Simulation summary

| crystal | symmetry | case | method | formation enthalpy [eV/atom] | experiment |
|---|---|---|---|---|---|
| V$_{2}$O$_{5}$ | I2$_{1}$3, no. 199 | non-spin-polarized | DFT (r2SCAN) | -2.41 | V2O5 (Pmmn): formation enthalpy -1552 kJ/mol (298 K) |
| In2ThBr6 | C2/c | - | r²SCAN+rVV10 | -1.43 | - |
| AgBiTe$_{2}$ | P3m1, no. 156 | - | DFT (PBEsol) | -0.13 | - |
| La$_{3}$Ni$_{2}$Si$_{2}$B$_{12}$ | I4/mmm, no. 139 | - | DFT (r2SCAN) | -0.65 | - |
| LaAcCl$_{6}$ | P2$_{1}$/m, no. 11 | - | r²SCAN+rVV10 | -2.91 | - |
| B1 RbF | - | - | r²SCAN+U+rVV10 | -2.90 | formation enthalpy -131.9 kcal/mol (298 K) |
| CrF$_{2}$ | Pbca, no. 61 | - | r²SCAN+U | -2.69 | CrF2 (P21/c): formation enthalpy -778 kJ/mol (298 K) |
| CsAg$_{2}$F$_{7}$ | Cmce, no. 64 | - | DFT (r2SCAN) | -1.54 | - |
| LiCrTiO$_{4}$ | P$\bar{4}$m2, no. 115 | - | r²SCAN+U | -2.79 | - |
| K$_{2}$LiCoBr$_{6}$ | Fm$\bar{3}$m, no. 225 | - | r²SCAN+rVV10 | -1.28 | - |
| LuRhS$_{3}$ | Pnma, no. 62 | - | DFT (r2SCAN) | -1.37 | - |
| Ti$_{3}$NiBe$_{3}$Al$_{2}$ | P$\bar{6}$2m, no. 189 | - | DFT (r2SCAN) | -0.28 | - |